Computed values

With PBEsol, we obtain for C_i^{×} in Cu3MgBa2As4 (P-4m2, No. 115) (pure-element reservoirs, 30-atom supercell) a ΔEf of 3.61 eV.